Q: What does DFT (r2SCAN) give for Li2BaSnO4 (I-42m) (keeping the Li2BaGeO4 lattice) (remark: without LO-TO splitting)?
A: The highest Γ-point phonon frequency is 665 1/cm.

Task: estimate the r2SCAN+D4 result for Cd2Zn3S4Se (I-4m2) (keeping the Mg2Zn3S4Se lattice).
Answer: lowest Γ-point phonon frequency excluding acoustic modes (imaginary reported as negative) 24.40 1/cm, ⟨ε∞⟩ 5.720 and mean long-wavelength refractive index 2.392

Q: What does DFT (r2SCAN) give for NaNCO (R3m) (10 GPa)?
A: The theoretical direct gap Eg,dir is 5.447 eV.

Task: estimate the DFT (r2SCAN) result for RbNbS3 (Cmc21).
Answer: volume 26.8 Å^3/atom

Q: What does rev-vdW-DF2 give for Sr2Cu (Fm-3m) (keeping the Sr2Rh lattice) (remark: doubtful: the average over energy may be far from the value at the Fermi level itself, and can even change the other way)?
A: The DOS near EF (about ±0.2 eV) is 1.051 states/eV per atom.

Q: What does hybrid DFT (HSE06) give for Ti4SnPN2 (P-6m2)?
A: The theoretical energy gap is 0.00 eV.

Task: estimate the DFT (r2SCAN) result for CaGeSe2 (R-3m).
Answer: ⟨ε∞⟩ 9.456 and mean long-wavelength refractive index 3.075

Q: What does r2SCAN+D3(BJ) give for NbPt (Pmma) (+1.6% uniaxial strain along [001])?
A: The DOS near EF (about ±0.2 eV) is 0.821 states/eV per atom, the average band velocity magnitude at EF is 4.225 10⁵ m/s, the E_strain is 4.196 meV atom⁻¹ and the σ_uniaxial (tensile > 0) is 5.180 GPa.

Task: estimate the DFT-PBEsol result for BeSiP2 (I-42d) (remark: doubtful).
Answer: εs 10.8

Task: estimate the DFT (r2SCAN) result for CsInO2 (R-3m).
Answer: formation energy from the elements -1.63 eV atom⁻¹

Task: estimate the hybrid DFT (HSE06) result for Ta3Pd2 (I4/mmm).
Answer: theoretical energy gap 0.00 eV

Task: estimate the rMS-RPBEl result for Ta3Mo (P2/m).
Answer: DOS near EF (about ±0.2 eV) 1.031 states/eV per atom and average band velocity magnitude at EF 4.596 10⁵ m/s

Task: estimate the optB88-vdW result for Hf2NbTiN4 (Pmm2).
Answer: theoretical energy gap 0.00 eV

Task: estimate the G0W0+BSE result for NaSrLaBr6 (P3) (remark: doubtful).
Answer: exciton binding energy (lowest direct state) 0.952 eV, energy of the lowest optically active exciton 5.686 eV and RI at 589 nm (incl. excitons) 1.936

Q: What does hybrid DFT (HSE06) give for KBaYWO6 (F-43m)?
A: The theoretical energy gap is 3.95 eV.

Task: estimate the optB88-vdW result for Ca3ZnO4 (Cmmm) (-0.8% [001] uniaxial strain).
Answer: volume 12.9 Å^3/atom